Calculated properties

Q: What does r²SCAN + T-matrix and Boltzmann transport give for Na on C's site in 4H-SiC [P63mc] (4H polytype, hexagonal (h) C site, charge +2, 1 unpaired electron, Na relaxed off the site, like an interstitial beside a vacancy, no free-carrier scattering, averaged over directions) (remark: this method missed its lab check on dopants that give free carriers; the defect's scattering is probably a little low; leaves out scattering by the defect's spin or reorientation; may not be converged in the phonon mesh)?
A: The lattice thermal conductivity κL (300 K, 1e17 defects/cm³) is 426 W/mK, the lattice thermal conductivity κL (300 K, 1e18 defects/cm³) is 405 W/mK, the phonon contribution to the thermal conductivity at 300 K with 1 × 10¹⁹ defects per cm³ is 313 W/mK and the kph (300 K, defect conc. 1e20 cm⁻³) is 146 W/mK.